Calculated properties

We ran HSE06 on the Zr_Hf-Sr_Hf complex in monoclinic HfO2 [P2_1/c] (charge -1, spin 1/2, about C1 symmetry, nucleus: O with 2 Hf at 2.03 to 2.10 Å, 1 O at 2.09 Å and 1 Sr at 2.37 Å, with the most spin) and found that its ¹⁷O A-tensor eigenvalue of smallest magnitude is 37.6 MHz, its intermediate-magnitude principal value of the ¹⁷O hyperfine tensor is 39.4 MHz, its oxygen-17 hyperfine interaction tensor eigenvalue farthest from zero is -237 MHz and its core-polarisation term of the isotropic ¹⁷O HFCC is 79.0 MHz.

We ran HSE06 on the point defect Te_O in m-O2Zr (charge -1, spin 1/2, on the O site with 3 Zr at a mean 2.09 Å, about C1 symmetry, nucleus: O with 4 Zr at 2.14 to 2.23 Å, 2.14 Å from the atom with the most spin) and found that its ¹⁷O A-tensor eigenvalue of smallest magnitude is 3.83 MHz, its intermediate-magnitude principal value of the ¹⁷O hyperfine tensor is -4.61 MHz, its oxygen-17 hyperfine interaction tensor eigenvalue farthest from zero is 5.97 MHz and its core-polarisation term of the isotropic ¹⁷O HFCC is 0.65 MHz.